Computed values

Calculations on devitrite (Na₂Ca₃Si₆O₁₆) with r2SCAN meta-GGA yield a m*_DOS (electrons) of 0.53 m₀, an effective density of states in the conduction band at 300 K of 9.7e+18 cm⁻³, an energy separation between the two lowest conduction bands of 1.44 eV, an effective hole mass of 6.8 m₀, a hole density-of-states effective mass of 9.9 m₀ and an effective DOS N_v (T = 300 K) of 7.8e+20 cm⁻³.
With r2SCAN+rVV10, we obtain for cubic MgSe (magnesium selenide) (space group Pm3̄n, #223) a m*_DOS (electrons) of 0.29 m₀, an effective density of states in the conduction band at 300 K of 4e+18 cm⁻³, an energy separation between the two lowest conduction bands of 1.39 eV, an effective hole mass of 0.64 m₀, a hole density-of-states effective mass of 8.1 m₀ and an effective DOS N_v (T = 300 K) of 5.8e+20 cm⁻³.
With r2SCAN+rVV10, we obtain for K2Sb4S7 (space group C2/c) a m*_DOS (electrons) of 2.0 m₀, an effective density of states in the conduction band at 300 K of 6.8e+19 cm⁻³, an energy separation between the two lowest conduction bands of 0.00 eV, an effective hole mass of 2.2 m₀, a hole density-of-states effective mass of 3.4 m₀ and an effective DOS N_v (T = 300 K) of 1.6e+20 cm⁻³.
With r2SCAN meta-GGA, we obtain for Dy3SbO3 (space group C2/m) a m*_DOS (electrons) of 6.8 m₀, an effective density of states in the conduction band at 300 K of 4.4e+20 cm⁻³, an energy separation between the two lowest conduction bands of 0.27 eV, an effective hole mass of 0.32 m₀, a hole density-of-states effective mass of 1.4 m₀ and an effective DOS N_v (T = 300 K) of 4e+19 cm⁻³.
With r2SCAN+rVV10, we obtain for monoclinic Cs₆AuBr₂Cl₃ (space group C2/m, #12) a m*_DOS (electrons) of 1.2 m₀, an effective density of states in the conduction band at 300 K of 3.5e+19 cm⁻³, an energy separation between the two lowest conduction bands of 0.27 eV, an effective hole mass of 5.8 m₀, a hole density-of-states effective mass of 6.1 m₀ and an effective DOS N_v (T = 300 K) of 3.8e+20 cm⁻³.
Calculations on orthorhombic CuBSe₂ (space group Pna2₁, #33) with r2SCAN meta-GGA yield a m*_DOS (electrons) of 1.4 m₀, an effective density of states in the conduction band at 300 K of 4.1e+19 cm⁻³, an energy separation between the two lowest conduction bands of 0.33 eV, an effective hole mass of 0.52 m₀, a hole density-of-states effective mass of 0.68 m₀ and an effective DOS N_v (T = 300 K) of 1.4e+19 cm⁻³.
Calculations on monoclinic NaNS₂O₄F₂ (space group P2₁/c, #14) with r2SCAN meta-GGA yield a m*_DOS (electrons) of 0.64 m₀, an effective density of states in the conduction band at 300 K of 1.3e+19 cm⁻³, an energy separation between the two lowest conduction bands of 0.68 eV, an effective hole mass of 8.5 m₀, a hole density-of-states effective mass of 9.9 m₀ and an effective DOS N_v (T = 300 K) of 7.8e+20 cm⁻³.
Calculations on orthorhombic KAgO₂ (space group Pmmm, #47) with r2SCAN meta-GGA yield a m*_DOS (electrons) of 1.7 m₀, an effective density of states in the conduction band at 300 K of 5.7e+19 cm⁻³, an energy separation between the two lowest conduction bands of 4.83 eV, an effective hole mass of 1.9 m₀, a hole density-of-states effective mass of 2.0 m₀ and an effective DOS N_v (T = 300 K) of 7.2e+19 cm⁻³.
With r2SCAN meta-GGA, we obtain for monoclinic Na₃Pb₂NbS₆ (space group C2/m, #12) a m*_DOS (electrons) of 6.0 m₀, an effective density of states in the conduction band at 300 K of 3.7e+20 cm⁻³, an energy separation between the two lowest conduction bands of 0.02 eV, an effective hole mass of 0.31 m₀, a hole density-of-states effective mass of 0.79 m₀ and an effective DOS N_v (T = 300 K) of 1.8e+19 cm⁻³.
Calculations on CsLiBaBr4 (space group P21/m) with r2SCAN+rVV10 yield a m*_DOS (electrons) of 0.99 m₀, an effective density of states in the conduction band at 300 K of 2.5e+19 cm⁻³, an energy separation between the two lowest conduction bands of 0.55 eV, an effective hole mass of 1.3 m₀, a hole density-of-states effective mass of 3.1 m₀ and an effective DOS N_v (T = 300 K) of 1.4e+20 cm⁻³.
With r2SCAN+rVV10, we obtain for triclinic C₁₈H₁₂N₆ (space group P1̄, #2) a m*_DOS (electrons) of 5.0 m₀, an effective density of states in the conduction band at 300 K of 2.8e+20 cm⁻³, an energy separation between the two lowest conduction bands of 0.03 eV, an effective hole mass of 16 m₀, a hole density-of-states effective mass of 11 m₀ and an effective DOS N_v (T = 300 K) of 8.8e+20 cm⁻³.
With r2SCAN+rVV10, we obtain for monoclinic Na₂AgPaBr₈ (space group P2/m, #10) a m*_DOS (electrons) of 27 m₀, an effective density of states in the conduction band at 300 K of 3.5e+21 cm⁻³, an energy separation between the two lowest conduction bands of 0.15 eV, an effective hole mass of 1.6 m₀, a hole density-of-states effective mass of 3.3 m₀ and an effective DOS N_v (T = 300 K) of 1.5e+20 cm⁻³.
Calculations on tetragonal WOCl₃ (tungsten oxytrichloride) (space group P4₂/mnm, #136) with r2SCAN+U+rVV10 yield a m*_DOS (electrons) of 4.6 m₀, an effective density of states in the conduction band at 300 K of 2.5e+20 cm⁻³, a CB1–CB2 separation within the CBM spin channel of 0.35 eV, an effective hole mass of 19 m₀, a hole density-of-states effective mass of 11 m₀ and an effective DOS N_v (T = 300 K) of 8.8e+20 cm⁻³.
Calculations on tetragonal BaIr₄In₂Sn₄ (space group I4̄2m, #121) with r2SCAN meta-GGA yield a m*_DOS (electrons) of 2.0 m₀, an effective density of states in the conduction band at 300 K of 7.2e+19 cm⁻³, an energy separation between the two lowest conduction bands of 0.00 eV, an effective hole mass of 0.62 m₀, a hole density-of-states effective mass of 2.4 m₀ and an effective DOS N_v (T = 300 K) of 9.3e+19 cm⁻³.
Calculations on monoclinic (H₃O)₂SO₄·6H₂O (space group Cc, #9) with r2SCAN+rVV10 yield a m*_DOS (electrons) of 0.55 m₀, an effective density of states in the conduction band at 300 K of 1e+19 cm⁻³, an energy separation between the two lowest conduction bands of 1.29 eV, a hole density-of-states effective mass of 25 m₀, an effective DOS N_v (T = 300 K) of 3.1e+21 cm⁻³ and an energy offset between the first and second valence bands of 0.00 eV.
Calculations on monoclinic LaPd₂H₃ (space group Cc, #9) with r2SCAN meta-GGA yield a m*_DOS (electrons) of 2.3 m₀, an effective density of states in the conduction band at 300 K of 8.6e+19 cm⁻³, an energy separation between the two lowest conduction bands of 0.23 eV, an effective hole mass of 1.2 m₀, a hole density-of-states effective mass of 3.1 m₀ and an effective DOS N_v (T = 300 K) of 1.3e+20 cm⁻³.